Computed values

SevenNet-l3i5 (machine-learned potential) run on Ba3CaZn4Sn4 (C2/m) finished: ΘD (elastic) = 170.0 K
PET-OMAD-S (machine-learned potential) run on In4GaP3As2 (Imm2) finished: ΘD (elastic) = 272.7 K